crystal  method  remark  P–S bond length to the nearest neighbor (q = -1) [Å]  Bader net charge on phosphorus in charge state -1 [e]
phosphorus atom replacing tungsten in a free-standing 2H-WS2 monolayer  HSE06  such sites, shapes and spins missed their lab check  2.21  0.82